Calculated properties

Within r2SCAN, Ru in P63/mmc, #194 (relaxed [2-1-10] tensile loading at a fixed hydrostatic pressure of −2 GPa, stress and strain measured from equilibrium at that pressure) is found to have a distance between the Ru-Ru neighbours that the load stretches most (at 0% tensile strain) of 2.710 Å, a distance between the Ru-Ru neighbours that the load stretches most (at 1% tensile strain) of 2.737 Å, a distance between the Ru-Ru neighbours that the load stretches most (at 2.5% tensile strain) of 2.778 Å, a distance between the Ru-Ru neighbours that the load stretches most (at 5% tensile strain) of 2.845 Å, a distance between the Ru-Ru neighbours that the load stretches most (at 7.5% tensile strain) of 2.913 Å and a distance between the Ru-Ru neighbours that the load stretches most (at 10% tensile strain) of 2.981 Å.
Within r2SCAN, RuAl in Pm-3m, #221 (tensile axis ∥ [100], all other σij = 0) is found to have a distance between the Ru-Ru neighbours that the load stretches most (at 0% tensile strain) of 2.981 Å, a distance between the Ru-Ru neighbours that the load stretches most (at 1% tensile strain) of 3.011 Å, a distance between the Ru-Ru neighbours that the load stretches most (at 2.5% tensile strain) of 3.055 Å, a distance between the Ru-Ru neighbours that the load stretches most (at 5% tensile strain) of 3.130 Å, a distance between the Ru-Ru neighbours that the load stretches most (at 7.5% tensile strain) of 3.205 Å and a distance between the Ru-Ru neighbours that the load stretches most (at 10% tensile strain) of 3.279 Å.